Calculated properties

compound & space group & case & method & remark & result & experiment \\
\hline
Zn$_2$HfSiO$_6$ & P2$_1$/c & - & PBEsol & - & formation energy -2.4 eV/atom & - \\
GeSiO4 & F-43m & - & AM05 & - & formation energy -2.0 eV/atom & - \\
HfSi$_2$N$_4$ & Imma & on the lattice of GeSi2N4 & PBEsol & - & hole mass (harmonic mean over directions) 0.608 m_e & - \\
SnSi$_3$O$_8$ & Cmmm & Cmm2 order & HSE06 & - & calculated band gap 5.4 eV & - \\
Sc$_3$InB$_2$N$_6$ & C2 & - & r2SCAN & - & mean distance from the B site to its 6 nearest neighbours 1.871 Å & - \\
alpha-HgS & - & -1.5% biaxial strain in the (10-10) plane & PBEsol+D3(BJ) & doubtful: the gap is so narrow that the bands may be inverted & mean electron effective mass 0.33 m_e & unstrained HgS (zinc blende, F-43m): electron mass = 0.05 m_e \\
Sr2AgAuSb2 & P-6m2 & - & optB88-vdW & doubtful: it includes the strain energy of another functional's geometry & formation energy -0.9 eV/atom & - \\
Sc3In2AlN6 & Cm & - & PBEsol & - & volume 11 Å³/atom & - \\